Calculated properties

N replacing O near the interface of an amorphous Al2O3 layer on amorphous InGa3Zn2O8, a-InGa3Zn2O8 side, 2.5 Å from interface 1, local coordination 2 Ga + 2 Zn by HISS (remark: one site in one model; a metastable level in HSE06; includes a wider rearrangement of the stack; the same calculation in HSE06 missed its lab check) -> E(+1/0) − EV, with EV of amorphous InGa3Zn2O8 2.39 eV
near-interfacial O_i defect in an a-HfO2/a-InGa3Zn2O8 stack, layer: amorphous HfO2, distance from interface 1: 3.1 Å, bonded atoms: 1 Hf + 2 O (charge +2), 4 Hf (charge -2) by HISS (remark: one site in one model; a metastable level in HSE06; includes a wider rearrangement of the stack; the defect moves or rebonds away from this site; not converged with the cell's size; its depth differs with its charge; the same calculation in HSE06 missed its lab check) -> E(0/-1) − EV, with EV of amorphous InGa3Zn2O8 2.79 eV, E(-1/-2) − EV, with EV of amorphous InGa3Zn2O8 2.49 eV